trigonal Nd2O2Se (space group P-3m1, #164), biaxial ε∥ = +2%, (0001) plane
functional: PBE
remark: doubtful
strain energy: -49.75 meV/atom